First-principles data

compound  symmetry  functional  remark  mean electron mass [electron masses]
NaPSe2  R3m  r²SCAN-L  -  0.17
ordered Ga2Te2.5Se0.5  P1  r2SCAN  -  0.28
RbTaO3  R-3  r2SCAN  doubtful: two programs disagree under PBEsol  1.64
MgSc2O4  Imma  PBEsol  -  0.99
Sc4In3N7  R3m  r2SCAN  -  0.57
RbLiCdO2  P3m1  vdW-DF-cx  -  0.27
LuInSe2  R3m  r2SCAN  -  0.41
Tl3IBr2  Immm  PBEsol  doubtful  0.29
CuAgB2O4  C2  vdW-DF3-opt2  -  0.85
NaRb2TlF6  R-3  r2SCAN  -  0.75
BaCd2C3N6  C2/m  LDA  doubtful  0.69
Rb2AuCl  P4/mmm  PBEsol  doubtful  0.35
HfZrRh2As2  P-4m2  r2SCAN  -  0.52
NaAgSe  P63/mmc  r2SCAN  doubtful: the gap is so narrow that the bands may be inverted  0.04
In2SSe2  C2/m  r2SCAN  -  0.57
RbCuS  P6_3/mmc  PBEsol  -  0.13
MgCd5S4Te2  P1  r2SCAN  -  0.15
K6S2Se  I4/mmm  PBEsol  -  0.34
Ag2InGaTeSe3  P1  r2SCAN  -  0.08
H2AlBr5  P1  rev-vdW-DF2  -  0.40
Sc3GaAl2N6  P3m1  SCAN+rVV10  -  1.14
ordered PbS0.8Te0.2  I-4m2  SCAN+rVV10  -  0.66
InPO2S2  P1  MS2  -  0.58
Mg2CuGaS4  I-42m  LDA  -  0.20
InGeSbI6  P312  PBEsol  -  0.36
Ag2Al2Se3Te  C2  r2SCAN  -  0.16
ordered Al0.5Ga1.5Se3  Cm  r2SCAN  doubtful  0.24
In5ScN6  P31m  HSE12+SOC  -  0.19
CsKNa2Te2  P-3m1  WC  -  0.21
Tl2In2BrCl5  P1  PBEsol  doubtful  0.44
Rb2LuSbTe4  P2/m  optB88-vdW  doubtful  0.20
KNaMg2As2  P4mm  LDA  -  0.13